Ag1 Na2 O4 P1 (I-42m) by BLYP → theoretical smallest direct gap 2.796 eV
Sc$_3$Pt$_2$Zn$_9$ intermetallic (C2/m), neutral V$_\text{Zn}$ defect (8-fold site), cell size N$_{atoms}$ = 28 by hybrid DFT (HSE06) → density of states within about 0.4 eV of the Fermi level 0.424 states/eV per atom